First-principles data

A free-standing 2D crystal of HfTiS₄ (lattice parameters set to HfTiSe₄ values) was studied in PBEsol, where its valence band maximum below the vacuum level equals 6.23 eV.

Within PBE, a free-standing 2D crystal of InGaTe₂ (remark: doubtful) is found to have a valence band maximum below the vacuum level of 5.33 eV.

A free-standing 2D crystal of InS was studied in SCAN, where its valence band maximum below the vacuum level equals 6.63 eV.

Within HSE06, a sheet of WSeTe (remark: doubtful) is found to have a valence band maximum below the vacuum level of 5.65 eV.

A free-standing 2D crystal of GeSb₂Se₄ was studied in revPBE (remark: doubtful), where its valence band maximum below the vacuum level equals 5.68 eV.

Within PBE, a free-standing 2D crystal of Mo₃S₄Te₂ (-1.6% uniaxial strain along the shortest lattice vector) (remark: doubtful) is found to have a valence band maximum below the vacuum level of 4.78 eV.

A free-standing 2D crystal of SnBiSbTe₄ was studied in r2SCAN, where its valence band maximum below the vacuum level equals 5.00 eV.

A free-standing 2D crystal of TiSn₂S₄Se₂ was studied in PW91 (remark: doubtful), where its valence band maximum below the vacuum level equals 6.11 eV.